First-principles data

Compound  Symmetry  Functional  Pugh ratio (K/G)  Speed of sound (longitudinal) [km s⁻¹]  Speed of sound (transverse waves) [km s⁻¹]  Mean sound speed [km s⁻¹]  T_D [K]  κ_ph,min [W/mK]
AgBSe2  P-1  r²SCAN+rVV10  1.88  2.48  1.39  1.54  159  0.35